5-fold site on the ScF3(100) surface, ligand transfer F* + SnCl4 → Cl* + SnFCl3, which hands Cl to a top Sc atom (originally bonded to 5 F), surface unit cell of 1.62 nm² by RPBE//r²SCAN+rVV10 (remark: r2SCAN+rVV10 missed its lab check on barriers; no saddle was found) → activation barrier relative to the adsorbed state 0.39 eV, overall barrier height with desorption, max(Ej − Ei) for state j after state i 0.63 eV
bilayer of H-MoSeTe (Se-Mo-Te from the bottom) in AbA BaB stacking, stacking notation starts at the bottom, capitals mark anions by optB86b-vdW (remark: not checked against measurements) → calculated E_gap 0.78 eV
gas-phase reaction Ti(SiH3)(OMe)3 → Ti(OMe)3 + SiH3 by PBE0-D3(BJ) (remark: not checked against measurements) → reaction entropy ΔSr (298 K, 1 bar) 171 J/(mol K)
bare Mo(110), band of the antisymmetric C-H stretch of CH3 bonded to C (6 modes per cell) at the reacting site after the step SiH3(NiPr2) → SiH3* + NiPr2*, 1.1 nm² cell by DFT-PBEsol (remark: the product may have lower forms) → mean length of the bonds involved in the stretch 1.103 angstrom
Ga-Zn-O in the amorphous phase (Ga:Zn at. ratio 1:2), O atom (bonded to 1 Ga and 3 Zn; 3.09 Å from the defect) at interstitial H (charge -1; as a hydroxyl; nearest metals Ga at 2.5 Å, Zn at 2.6 Å, Zn at 2.7 Å, Zn at 2.8 Å and Ga at 2.8 Å) by DFT (r2SCAN) (remark: such values missed their lab check; a learned potential made the glass; metals trap two of the electrons, and in HSE06 such forms are almost never as stable as charge +1) → C_Q (e²qQ/h) of ¹⁷O -3.66 MHz, EFG asymmetry parameter η 0.23
5-atom Ni cluster on TiN(111) terminated by a complete F layer at the positions of the next N layer, lowest-energy 2D structure, lying flat by r²SCAN+rVV10 (remark: an idealized termination; the flat form isn't level) → r_min(Ni-Ni) within the cluster 2.21 angstrom, shortest distance to a surface F atom 2.08 angstrom, Bader net charge on the supported cluster (positive = electron-deficient) 0.40 e, total Hirshfeld spin moment of the cluster 5.7 μ_B, metal–support adhesion energy of the whole cluster, with the free cluster held in its adsorbed shape (positive if bound) 1.01 eV
clean W(110), N atom (bonded to N and O, and to 2 W of the surface) of intact adsorbed N2O, adsorbed at a surface density of 0.88 × 10¹⁴ per cm² by RPBE ΔSCF on r²SCAN+rVV10 geometries (remark: its lab check passed, but had no case like this; at best metastable, as a reacted form is lower) → N 1s binding energy (referenced to the Fermi level, calibrated to one measured line) 399.91 eV
fragmentation of adsorbed CHCHCHCHCH into CHCHCH and C2H2 adspecies on Al-terminated NiAl(100) by rev-vdW-DF2 (remark: not checked against measurements) → reaction energy for separately adsorbed reactants and products -0.72 eV
zinc-blende GaAs (space group F-43m), As on Ga's site next to S on As's site, charge +1, C3v symmetry, atom: the defect's S, with 3 Ga as neighbours by DFT (r2SCAN) → single-atom spring constant k_max along the stiffest direction with all other atoms clamped 9.98 eV/Å², self-force constant along the middle principal axis with the rest of the lattice frozen 9.97 eV/Å², minimum principal value of the onsite force-constant tensor Φii (all other atoms clamped) 3.27 eV/Å²
N_O near the a-HfO2/a-SiO2 interface, 1.3 Å into the amorphous HfO2 from interface 1, at a site bonded to 3 Hf, Fermi level at the VBM of amorphous HfO2, against N2 molecules and O2 molecules by DFT (r2SCAN) (remark: one site in one model; a nearby site is lower; a lower state of another sort isn't counted; includes a wider rearrangement of the stack; not converged with the cell's size; not checked against measurements) → ΔEf, charge state +4 1.20 eV
amorphous In-Ga oxide (In:Ga = 2:1), O atom (bonded to 3 In; 3.24 Å from the defect) at an O vacancy holding two H (charge 0; as two H on metals; the missing O was bonded to 1 In and 2 Ga; nearest metals Ga at 2.0 Å, Ga at 2.1 Å, In at 2.4 Å, In at 2.9 Å and Ga at 3.6 Å) by HSE06 on r²SCAN geometries (remark: such values missed their lab check; a learned potential made the glass) → C_Q (e²qQ/h) of ¹⁷O 4.18 MHz
bare Ru(0001), band of the symmetric W-F stretch of F bonded to Ru and W (one mode per cell) at the reacting site before the step WF4* → WF3* + F* (earlier: WF6 dissociates at its bond to F, then the fragment gives F to the face), 1.0 nm² cell by DFT-PBEsol (remark: not checked against measurements) → IR intensity per cell from the dynamic dipole normal to the surface 2.5 km/mol
the aqueous oxidation of the Ge-Ge bond of GeH(OH)2-GeH3 (a cluster model of germanium) by H2O2 with NH3, 3 further explicit waters, etchant at 1 mol/L, its parts already together, multistep oxidation by PBE0-D3(BJ)/SMD//B3LYP-D4 (remark: this method missed its lab check; ωB97M-V's barriers for Ge and SiGe are far above those from measured etch rates) → overall free-energy barrier ΔG‡ (25 °C, largest climb from the reactants or any earlier minimum) 92.0 kJ mol⁻¹, lg(k/s⁻¹) per bond from Eyring theory at 25 °C and c(preassociated etchant) = 1 mol/L -3.3
In-Ga-O in the amorphous phase (In:Ga at. ratio 1:5), Ga atom (neighbours O at 1.86, 1.87, 1.93, 1.95 and 2.17 Å; nearest metal Ga at 2.86 Å; 4.17 Å from the defect) at an O vacancy with one H 2.1 Å away (charge 0; as H on metal; the missing O was bonded to 3 Ga; the metals nearest to the vacant site are Ga at 1.7 Å, Ga at 2.2 Å, Ga at 2.4 Å, Ga at 3.2 Å and Ga at 3.4 Å) by HSE06 on r²SCAN geometries (remark: a learned potential made the glass; this form is never the stable one in HSE06) → integrated s spin density within the atom's PAW sphere 0.002 electrons, p-projected spin density integrated over the atomic PAW sphere 0.001 electrons, d spin density integrated over the atom's PAW sphere 0.001 electrons
disilicon dinitride oxide (space group Cmc21), nearest-neighbor C_N–P_Si pair, charge +1, spin 1/2, about C1 symmetry, nucleus: O with 2 Si at 1.61 to 1.63 Å, 2.79 Å from the atom with the most spin by r²SCAN on HSE06 geometries (remark: in a test radical the isotropic part was over 25% off the all-electron value) → isotropic hyperfine parameter a for ¹⁷O -0.63 MHz, ¹⁷O dipolar hyperfine coupling T (A∥ = a_iso + 2T) -3.07 MHz
gas-phase dissociative electron attachment e⁻ + VCl3(NHtBu) → VCl3 + NHtBu⁻ by r²SCAN-D4//ωB97X-D3(BJ) (remark: not checked against measurements) → Eth (thermochemical, 0 K) 2.50 eV